compound; space group; functional; minimum over directions of the r2SCAN phonon-limited resistivity ρ at 300 K [μΩ-cm]; r2SCAN electrical resistivity anisotropy ratio (max/min); phonon-limited electrical resistivity at 77 K from the Ziman formula [μΩ-cm]; temperature coefficient of the phonon-limited resistivity at 300 K in r2SCAN [% per K]; electron transport lifetime τtr at 300 K (Drude model, r2SCAN) [fs]; r2SCAN plasma frequency [eV]
LiNi₆Si₄; P-6m2, No. 187; DFT-r2SCAN; 19.92; 1.56; 3.36; 0.383; 16.9; 3.32